First-principles data

With B3LYP, we obtain for In₅Ga₃P₄As₄ in Cm (biaxially strained by +1.5% in the (010) plane, cell otherwise fixed) a calculated band gap of 1.0 eV.
With HLE17, we obtain for SbNO in I2₁2₁2₁ (-4.5% [001] uniaxial strain) a calculated band gap of 1.7 eV.